With r2SCAN+rVV10, we obtain for a C atom (bonded to 3 H and N; one of 8 alike) of intact adsorbed Zr(NMe2)4 on Ru(0001), with a full layer of H in fcc hollows (coverage 0.99 per nm²) (remark: partly dissociated, with a bond stretched by over 18%; a bond of the surface opens) a smallest bond length d(C–H) of 1.09 angstrom, a longest C-H bond distance of 1.10 angstrom, a C-N bond distance of 1.45 angstrom and a Δz above the uppermost heavy atom of the adsorbate-free surface of 3.8 angstrom.
Calculations on a C atom (in C2H6N; bonded to 3 H and N; 1.5 Å above the adsorbate-free surface's top heavy atom) of the adsorbed product of the step SiMe3(NMe2) → SiMe3* + NMe2* on clean monoclinic ZrO2(-111) slab (adsorbed at a surface density of 0.75 × 10¹⁴ per cm²) with r2SCAN+rVV10 (remark: the product may have lower forms) yield a smallest bond length d(C–H) of 1.08 angstrom, a longest C-H bond distance of 1.10 angstrom and a C-N bond distance of 1.47 angstrom.
With r2SCAN+rVV10, we obtain for a C atom (bonded to 3 H and N; one of 2 alike) of intact adsorbed SiH3(NMe2) on a-InGaZnO4 (6.9 OH/nm²) (adsorbed at a surface density of 0.86 × 10¹⁴ per cm²) (remark: one small patch, and a learned potential made the glass; the surface is metastable, as it has a lower form; partly dissociated, with a bond stretched by over 18%) a smallest bond length d(C–H) of 1.09 angstrom, a longest C-H bond distance of 1.10 angstrom, a C-N bond distance of 1.47 angstrom and a Δz above the uppermost heavy atom of the adsorbate-free surface of 1.6 angstrom.
Calculations on a C atom (in a molecule with no bond to the surface; bonded to 2 H and 2 C; one of 2 alike) of intact adsorbed BuOH on a-SiO2 (4.1 OH/nm²) (adsorbed at a surface density of 0.69 × 10¹⁴ per cm²) with r2SCAN+rVV10 (remark: one small patch, and a learned potential made the glass; the surface is metastable, as it has a lower form) yield a smallest bond length d(C–H) of 1.09 angstrom, a longest C-H bond distance of 1.10 angstrom, a length of the shortest carbon–carbon bond of 1.52 angstrom, a d_max(C–C) of 1.53 angstrom and a Δz above the uppermost heavy atom of the adsorbate-free surface of -1.0 angstrom.